compound, symmetry, system, method, remark, "E_rel (reference: R-3 ordering, 67% unlike pairs) [meV/atom]"
rhombohedral BaAl2TiO6, #146, "ordering with R3 symmetry, 67% of pairs unlike", r2SCAN meta-GGA, -, 0.041
Ag2TeCl6, R3, R3 order with 33% unlike pairs, SCAN, doubtful: it includes the strain energy of another functional's geometry, 44.05
rhombohedral Ag2TeBr6, #148, "ordering with R3 symmetry, 67% of pairs unlike", r²SCAN+D3(BJ), -, 0.010
rhombohedral Sc2InGaO6, #146, "ordering with R3 symmetry, 67% of pairs unlike", r2SCAN meta-GGA, -, -3.478